Computed values

PBEsol on r2SCAN geometries predicts that Ge on Pt's site at the coherent twin boundary on (111) in Pt (Fm-3m) (remark: not checked against measurements) has a segregation energy at the site closest to the fault plane (negative = bound) of -0.032 eV.

r2SCAN+rVV10//rev-vdW-DF2 gives CCHCHCC(ads) → CHCHC(ads) + C2(ads) on Mo(321) (remark: the same calculation in rev-vdW-DF2 missed its lab check) an activation energy from the adsorbed reactant of 1.18 eV.

LAK on r2SCAN geometries predicts that an O atom (bonded to 3 In and 1 Ga; 3.52 Å from the defect) at interstitial H (charge -1; as a hydroxyl; nearest metals Zn at 2.4 Å, Ga at 2.5 Å, In at 2.6 Å, In at 2.7 Å and Zn at 3.0 Å) in amorphous InGaZnO4 (cooled at 3 K/ps) (remark: such values missed their lab check; a learned potential made the glass; it may ionize in a larger cell; metals trap two of the electrons, and in HSE06 such forms are almost never as stable as charge +1; includes a lasting rearrangement of the glass) has a ¹⁷O quadrupolar coupling constant C_Q of -2.77 MHz.

r2SCAN+rVV10 gives a free-standing (101) film of 8 cation layers cut from polar orthorhombic (Pca21) Hf0.5Zr0.5O2 (polar axis c, Hf and Zr in alternate planes, with 1 × (Cl⁻ added on the positive face and H⁺ added on the negative face) per 37 Å² cell) (remark: the same calculation in HSE06 missed its lab check; sensitive to the arrangement of H; the k-mesh can miss a band edge) an ionisation energy I from bulk Ev at the surface with positive bound charge of 7.44 eV and a bulk-based ionization potential (IP) of the negative polar face of 6.09 eV.